| Crystal | Symmetry | Theory | Result |
|---|---|---|---|
| HgCu2Cs3F9 | No. 5 | r2SCAN+U | energy above hull 22 meV/atom; density 5.95 g/cm³; formation energy with spin-orbit coupling -2.308 eV/atom |
| CeI2Br2 | No. 15 | r2SCAN+rVV10 | band centre from the valence band top (filled shells, Br 4p) -1.26 eV |
| FeRb2O4 | No. 62 | r2SCAN+U shifted to the HSE06 gap | refractive index at 589 nm (along a) 1.96; refractive index at 589 nm (along b) 1.94; refractive index at 589 nm (along c) 1.93 |
| YPbSbI2 | No. 156 | r2SCAN+rVV10 shifted to the HSE06 gap | calculated onset above band gap 0.98 eV; onset of direct absorption at 10 per μm 2.60 eV; direct absorption at 589 nm 0.00 per μm; efficiency of an ideal solar cell 0.5 μm thick by direct absorption 6.7 % |
| C26H32Cl4N4O2Pt | No. 2 | r2SCAN+SOC | valence spin splitting 0.00 meV; valence spin splitting coefficient α 0.00 eV Å; conduction spin splitting 0.00 meV; conduction spin splitting coefficient α 0.00 eV Å |
| Al5V2Zr | No. 139 | r2SCAN | states at the Fermi level 0.57 per eV per atom |
| FeCaO3 | No. 62 | HSE06 | calculated band gap 0.0 eV |
| TiTa3Mo2 | P4/mmm | r2SCAN | permittivity at 633 nm (ε1) -2.2; permittivity at 633 nm (ε2) 22 |